formula & symmetry & case & method & remark & result \\
\hline
ordered In₀.₂₅Ga₀.₅Al₀.₂₅Sb & P3m1, no. 156 & - & DFT-HSE06 & - & lowest optical phonon at the zone centre (negative if imaginary) 33.85 cm⁻¹ \\
MoPt₂ & Immm, no. 71 & -3% uniaxial strain along [010], other dimensions held & DFT-r2SCAN & - & lowest optical phonon at the zone centre (negative if imaginary) 120.0 cm⁻¹ \\
RhPdO2 & R-3m & - & AM05 & - & lowest optical phonon at the zone centre (negative if imaginary) 142.2 cm⁻¹ \\
SrAuH₃ & R3m, no. 160 & - & SG4 & - & lowest optical phonon at the zone centre (negative if imaginary) 64.40 cm⁻¹ \\
RhPt5 & C2/m & +3.6% uniaxial strain along [100], other dimensions held & DFT-HSE06 & - & lowest optical phonon at the zone centre (negative if imaginary) 67.13 cm⁻¹ \\
ordered HfS₀.₇₅Se₀.₇₅Te₀.₅ & P3m1, no. 156 & - & rVV10 & - & lowest optical phonon at the zone centre (negative if imaginary) 11.48 cm⁻¹ \\
ZrRuAl & P6̄2m, no. 189 & - & PET-OMat-S (machine-learned potential) & - & lowest optical phonon at the zone centre (negative if imaginary) 113.4 cm⁻¹ \\
ScRhPt₂ & P4/mmm, no. 123 & +2% uniaxial strain along [100] & DFT-PBEsol & - & lowest optical phonon at the zone centre (negative if imaginary) 120.9 cm⁻¹ \\
AuSi & Pnma, no. 62 & - & DFT-r2SCAN & - & lowest optical phonon at the zone centre (negative if imaginary) 46.08 cm⁻¹ \\
ordered In₀.₂₅Al₀.₂₅Ga₀.₅Te₀.₂₅Se₀.₇₅ & Cm, no. 8 & - & r²SCAN+D3(BJ) & - & lowest optical phonon at the zone centre (negative if imaginary) 48.47 cm⁻¹ \\
Ca2LaTaO6 & R-3 & - & CAM-B3LYP & - & lowest optical phonon at the zone centre (negative if imaginary) 127.7 cm⁻¹ \\
TlAlF4 & P4/mmm & - & BEEF-vdW & - & lowest optical phonon at the zone centre (negative if imaginary) 21.94 cm⁻¹ \\
RhGeO₄ & Cmmm, no. 65 & +2% uniaxial strain along [010], other dimensions held & DFT-r2SCAN & - & lowest optical phonon at the zone centre (negative if imaginary) 145.5 cm⁻¹ \\
BiSb₃Nb₄O₁₆ & P1, no. 1 & - & DFT-PBEsol & doubtful: the cell isn't fully relaxed & lowest optical phonon at the zone centre (negative if imaginary) 33.32 cm⁻¹; mean electronic relative permittivity 6.265; long-wavelength refractive index (mean over directions) 2.503 \\
Mg₆LaTi & P4/mmm, no. 123 & - & PET-OMat-S (machine-learned potential) & not the ground state & lowest optical phonon at the zone centre (negative if imaginary) 40.55 cm⁻¹ \\
Mo3Ru2Cu3 & P-4m2 & - & PET-OMat-S (machine-learned potential) & - & lowest optical phonon at the zone centre (negative if imaginary) 100.9 cm⁻¹ \\
AgAsSe & Pnma & - & DFT-r2SCAN & - & lowest optical phonon at the zone centre (negative if imaginary) 13.79 cm⁻¹ \\
In₇P₂As₂Sb₃ & I4̄m2, no. 119 & - & DFT-PBEsol & - & lowest optical phonon at the zone centre (negative if imaginary) 29.49 cm⁻¹; mean lattice thermal conductivity at 300 K 7.805 W/(m K); mean lattice thermal conductivity at 300 K with a single isotope of each element 7.825 W/(m K) \\
rhombohedral BiFeO3 & R3c & - & DFT-r2SCAN & - & lowest optical phonon at the zone centre (negative if imaginary) 81.23 cm⁻¹ \\
BaBePH & P3m1, no. 156 & - & DFT-PBEsol & - & lowest optical phonon at the zone centre (negative if imaginary) 173.0 cm⁻¹; mean electronic relative permittivity 9.434; long-wavelength refractive index (mean over directions) 3.071; birefringence (extraordinary less ordinary index) -0.112 \\
CrP2 & P-6m2 & - & DFT-r2SCAN & - & lowest optical phonon at the zone centre (negative if imaginary) 308.0 cm⁻¹ \\
V₂B₃ & Cmcm, no. 63 & +1% uniaxial strain along [100] & PET-OMat-S (machine-learned potential) & - & lowest optical phonon at the zone centre (negative if imaginary) 183.7 cm⁻¹ \\
MgCd₅S₂Te₄ & P3m1, no. 156 & at 3 GPa & HISS & - & lowest optical phonon at the zone centre (negative if imaginary) 18.75 cm⁻¹ \\
SrAc₂S₂H₄ & I4/mmm, no. 139 & - & DFT-PBEsol & - & lowest optical phonon at the zone centre (negative if imaginary) 58.14 cm⁻¹; mean electronic relative permittivity 5.948; long-wavelength refractive index (mean over directions) 2.439 \\
Ti₄WNi₃ & P4/mmm, no. 123 & - & DFT-PBEsol & - & lowest optical phonon at the zone centre (negative if imaginary) 67.52 cm⁻¹ \\
hcp In & P63/mmc & - & vdW-DF-C09 & - & lowest optical phonon at the zone centre (negative if imaginary) 29.44 cm⁻¹ \\
AgTeF₆ & Fm3̄m, no. 225 & - & DFT-r2SCAN & - & lowest optical phonon at the zone centre (negative if imaginary) 28.14 cm⁻¹ \\
KYSe₂ & P3̄m1, no. 164 & - & r²SCAN+D3(BJ) & - & lowest optical phonon at the zone centre (negative if imaginary) 88.39 cm⁻¹; mean electronic relative permittivity 4.913; long-wavelength refractive index (mean over directions) 2.217; birefringence (extraordinary less ordinary index) -0.280 \\
Ca₂IrGaN & P4/mmm, no. 123 & - & DFT-r2SCAN & - & lowest optical phonon at the zone centre (negative if imaginary) 18.21 cm⁻¹ \\
ScSnTe & P4/nmm, no. 129 & at 4 GPa & DFT (LDA) & - & lowest optical phonon at the zone centre (negative if imaginary) 49.93 cm⁻¹ \\
Sr₂MgSb₂ & Cmc2₁, no. 36 & -2.4% uniaxial strain along [001], other dimensions held & DFT-PBEsol & - & lowest optical phonon at the zone centre (negative if imaginary) 60.34 cm⁻¹ \\
BaCu₂O₃ & Cmmm, no. 65 & - & DFT-r2SCAN & - & lowest optical phonon at the zone centre (negative if imaginary) 109.8 cm⁻¹ \\